Q: What does PBE+D3 give for a nanosheet of As<sub>2</sub>SeS<sub>2</sub>?
A: The valence band maximum below the vacuum level is 5.7 eV.

Q: What does DFT (PBE) give for monoclinic In<sub>4</sub>Te<sub>2</sub>SeS (Cm) (-1.5% isotropic strain within the (100) plane)?
A: The V/N is 31 Å^3/atom.

Task: estimate the PET-OMat-S (machine-learned potential) result for SnPN3 (Amm2) (remark: without LO-TO splitting).
Answer: highest Γ-point phonon frequency 1057 cm^-1

Q: What does DFT (PBE) give for hexagonal CaNi<sub>4</sub>C (P6/mmm)?
A: The maximum atom-resolved spin moment is 0.000 Bohr magnetons.

Q: What does r2SCAN meta-GGA give for tetragonal Pb<sub>2</sub>SSe (P4/nmm)?
A: The V/N is 28 Å^3/atom.

Q: What does MS2 give for Li3Bi (P63/mmc)?
A: The V/N is 20 Å^3/atom.

Q: What does HSE06@PBE give for monoclinic W<sub>4</sub>SSe<sub>6</sub>Te (Cm) (-0.75% isotropic strain within the (100) plane)?
A: The calculated minimum direct band gap is 1.645 eV.

Q: What does DFT (PBE) give for MgTlH3 (Pm-3m)?
A: The electron effective mass is 0.25 m_0.